Computed values

Formula; Space group; System; Theory; Remark; Result
cubic Ta4Co3Ru5Al4; P-43m; -; DFT (LDA); -; "density of states within about 0.4 eV of the Fermi energy 0.575 states/eV per atom; spin polarisation near the Fermi level 10.36 %; maximum spin magnetic moment on a single atom 0.423 μ_B"
TiIr2Al8; Immm; Pb substituting for Al (next to 7 Al, 3 Ir and 1 Ti), 6.25% Pb; DFT (r2SCAN); -; "lattice parameter a 3.992 Å; lattice constant b 7.623 Å; unit-cell parameter c 11.43 Å; ⟨d⟩ from the doped site to its 11 NNs 2.891 Å; relative change in volume per atom 3.059 %"
orthorhombic Ta5Ru; Cmmm; (010) slab, 6.8 Å thick; DFT (r2SCAN); -; density of states within about 0.2 eV of the Fermi energy 1.001 states/eV per atom
tetragonal ZrWCoSi2; I-4m2; neutral Si-on-W antisite (SiW), calculated in a cell of 25 atoms; hybrid DFT (HSE06); -; "density of states within about 0.4 eV of the Fermi energy 0.344 states/eV per atom; spin polarisation near the Fermi level -7.90 %; total magnetic moment per cell 11.06 μ_B; maximum spin magnetic moment on a single atom 2.260 μ_B"
SrAgSi; I-4m2; neutral N interstitial, 30-atom cell; DFT (r2SCAN); -; density of states within about 0.4 eV of the Fermi energy 0.478 states/eV per atom
orthorhombic Ni5Ge; Cmme; (110) slab, 4.0 Å thick; HSEsol; doubtful; electron work function 4.65 eV
triclinic Co5Ni2Al7; P-1; -; r2SCAN+rVV10; -; "density of states within about 0.4 eV of the Fermi energy 0.333 states/eV per atom; spin polarisation near the Fermi level 35.97 %; maximum spin magnetic moment on a single atom 0.800 μ_B"
CsK2Br3; Immm; -; hybrid DFT (HSE06); -; formation energy -1.93 eV atom⁻¹
monoclinic Ta5Pt; C2/m; (100) slab, 9.6 Å thick; EAM (force field); -; surface energy per unit area 2.54 J m⁻²
LiAuH2; R-3m; (10-10) surface, 9.1 Å film; hybrid DFT (HSE06); -; surface energy per unit area 0.48 J m⁻²
monoclinic Mg2ZnCdS4; Cm; -; DFT (r2SCAN); -; conduction-band effective mass 0.24 m_0
tetragonal MgAu5Al; P4/mmm; Ag-on-Au substitution (AgAu) (12-fold site), site fraction 1/20; DFT (r2SCAN); -; density of states within about 0.4 eV of the Fermi energy 0.270 states/eV per atom